When AgZn2GaSe4 in I-42m is calculated with r²SCAN+D3(BJ) (remark: doubtful: it includes the strain energy of another functional's geometry), the formation energy is -0.66 eV per atom.
When ordered PbSe0.5Te0.5 in Cm, monoclinic is calculated with LDA, the formation energy is -0.37 eV per atom.
We ran HSE06 on Pd3Al in Cmmm (remark: doubtful: it includes the strain energy of another functional's geometry) and found that its formation energy is -0.70 eV per atom.
When ordered In0.75Ga0.25Sb in I-42m, tetragonal is calculated with r²SCAN, the formation energy is -0.23 eV per atom.